Calculated properties

Crystal, Symmetry, Method, Result
NaBeAs, P4/nmm, PET-OMat-S+D3(BJ) (machine-learned potential), modulus of rigidity (Hill average) 34.58 GPa; E_VRH 84.66 GPa; energy per atom referenced to the P63/mmc structure -13.09 meV/atom; Poisson's ratio from the Hill-averaged bulk and shear moduli 0.224; polycrystalline longitudinal sound velocity 5.203 km/s; transverse acoustic velocity vT in polycrystalline form 3.103 km/s
HfNb2AlC4, Pmmm, PET-OMAD-S (machine-learned potential), modulus of rigidity (Hill average) 171.6 GPa; E_VRH 421.3 GPa; Poisson's ratio from the Hill-averaged bulk and shear moduli 0.227; polycrystalline longitudinal sound velocity 7.658 km/s; transverse acoustic velocity vT in polycrystalline form 4.549 km/s; θD from elastic constants 674.4 K
BeZnSn2As4, I-42m, DFT (PBEsol), modulus of rigidity (Hill average) 37.16 GPa; E_VRH 93.56 GPa; elastic tensor component C11 100.9 GPa; elastic tensor component C12 46.83 GPa; elastic tensor component C13 48.16 GPa; elastic tensor component C33 94.59 GPa
Rb2Cs2OBr2, I4/mmm, MACE-MPA-0 (machine-learned potential), modulus of rigidity (Hill average) 5.91 GPa; E_VRH 15.42 GPa; elastic tensor component C11 27.14 GPa; elastic tensor component C12 4.57 GPa; elastic tensor component C13 6.27 GPa; elastic tensor component C33 29.85 GPa
SrMgPd6, P4/mmm, PET-MAD-S 1.6 (machine-learned potential), modulus of rigidity (Hill average) 29.28 GPa; E_VRH 80.21 GPa; elastic tensor component C11 127.7 GPa; elastic tensor component C12 88.29 GPa; elastic tensor component C13 93.36 GPa; elastic tensor component C33 119.8 GPa
GdOH, P4/nmm, DFT (PBEsol), modulus of rigidity (Hill average) 90.53 GPa; E_VRH 223.7 GPa; elastic tensor component C11 299.4 GPa; elastic tensor component C12 63.80 GPa; elastic tensor component C13 80.80 GPa; elastic tensor component C33 225.8 GPa
Sc3Ru2Ir, P4/mmm, SevenNet-0 (machine-learned potential), modulus of rigidity (Hill average) 39.99 GPa; E_VRH 110.2 GPa; elastic tensor component C11 213.7 GPa; elastic tensor component C12 119.9 GPa; elastic tensor component C13 117.1 GPa; elastic tensor component C33 212.8 GPa
Ag2ZnSnTe4, I-42m, DFT (PBEsol), modulus of rigidity (Hill average) 14.75 GPa; E_VRH 40.05 GPa; elastic tensor component C11 58.03 GPa; elastic tensor component C12 39.90 GPa; elastic tensor component C13 41.01 GPa; elastic tensor component C33 60.48 GPa
Rb5LiSOTe, P4mm, SevenNet-l3i5 (machine-learned potential), modulus of rigidity (Hill average) 4.40 GPa; E_VRH 12.05 GPa; elastic tensor component C11 25.59 GPa; elastic tensor component C12 7.37 GPa; elastic tensor component C13 11.84 GPa; elastic tensor component C33 24.34 GPa
Tb2Mn3CoSi4, C222, PET-OMat-S (machine-learned potential), modulus of rigidity (Hill average) 71.29 GPa; E_VRH 180.2 GPa; highest Γ-point phonon frequency of the simulation cell 396.2 cm⁻¹; formation energy referenced to the I4/mmm phases of TbMn2Si2 and TbCo2Si2 19.32 meV/atom; Poisson's ratio from the Hill-averaged bulk and shear moduli 0.264; polycrystalline longitudinal sound velocity 5.635 km/s
ZnScS2, R-3m, PET-OMAD-S (machine-learned potential), modulus of rigidity (Hill average) 42.25 GPa; E_VRH 106.8 GPa; elastic tensor component C11 131.3 GPa; elastic tensor component C12 48.71 GPa; elastic tensor component C13 42.50 GPa; elastic tensor component C33 150.9 GPa
Ti5AlMo3Ni3, Cmm2, MACE-MPA-0 (machine-learned potential), modulus of rigidity (Hill average) 45.28 GPa; E_VRH 123.1 GPa; highest Γ-point phonon frequency of the simulation cell 273.0 cm⁻¹; Poisson's ratio from the Hill-averaged bulk and shear moduli 0.359; polycrystalline longitudinal sound velocity 5.455 km/s; transverse acoustic velocity vT in polycrystalline form 2.555 km/s
Sc2In3AlN6, Cmmm, PET-OMAD-S (machine-learned potential), modulus of rigidity (Hill average) 108.1 GPa; E_VRH 271.7 GPa; Poisson's ratio from the Hill-averaged bulk and shear moduli 0.256; polycrystalline longitudinal sound velocity 7.084 km/s; transverse acoustic velocity vT in polycrystalline form 4.055 km/s; θD from elastic constants 594.7 K
ScCu5S, P4/mmm, SevenNet-l3i5 (machine-learned potential), modulus of rigidity (Hill average) 18.25 GPa; E_VRH 51.48 GPa; elastic tensor component C11 106.7 GPa; elastic tensor component C12 100.6 GPa; elastic tensor component C13 74.55 GPa; elastic tensor component C33 146.8 GPa
Ta4GaInC2, P-6m2, PET-OMat-S (machine-learned potential), modulus of rigidity (Hill average) 102.3 GPa; E_VRH 257.6 GPa; elastic tensor component C11 300.7 GPa; elastic tensor component C12 106.2 GPa; elastic tensor component C13 125.1 GPa; elastic tensor component C33 287.3 GPa
Cs2AgRhH6, P-3m1, WC, modulus of rigidity (Hill average) 9.49 GPa; E_VRH 25.01 GPa; elastic tensor component C11 32.94 GPa; elastic tensor component C12 14.04 GPa; elastic tensor component C13 2.11 GPa